Simulation summary

Q: What does r2SCAN+rVV10 give for monoclinic (P21/c) Hf0.5Zr0.5O2 with La on 18.8% of the cation sites and compensating vacancies on 4.69% of the O sites (stress-free, one quasi-random Hf13Zr13La6O61 cell) (remark: not checked against measurements)?
A: The BH is 133 GPa and the VRH shear modulus is 68 GPa.

Q: What does LDA give for polar orthorhombic (Pca21) Hf0.5Zr0.5O2 with Ga on 12.5% of the cation sites and Ta on 12.5% of the cation sites (stress-free, one quasi-random Hf12Zr12Ga4Ta4O64 cell) (remark: not checked against measurements; uncertain, as one strain is very soft)?
A: The BH is 198 GPa and the VRH shear modulus is 99 GPa.